Simulation summary

Within PBEsol, the orthorhombic lead chloride (010) surface (film thickness 6.7 Å) is found to have a VBM depth below vacuum of 7.2 eV.
the SnGeO4 (100) surface (P-421m) (film thickness 9.2 Å) was studied in revTPSS, where its conduction band minimum below the vacuum level equals 6.1 eV.
CoNiAl2 (P4/mmm) was studied in PET-OMat-S (machine-learned potential), where its Hill shear modulus equals 66.88 GPa, its VRH-averaged elastic modulus E equals 176.5 GPa, its ΔE_mix vs. Pm-3m CoAl and Pm-3m NiAl equals 16.55 meV/atom, its Hill-averaged Poisson ratio equals 0.319, its v_L (polycrystal) equals 6.472 km s⁻¹ and its S-wave velocity of the polycrystalline material equals 3.335 km s⁻¹.
Within PBE, Sr2HfZrS6 (I4/m) is found to have an electron effective mass m* of 0.35 m₀.